* CuLi3SiS4 (space group Pnma): r²SCAN density 2.54 g/cm³, energy above competing phases 26 meV/atom, cohesive energy 3.89 eV/atom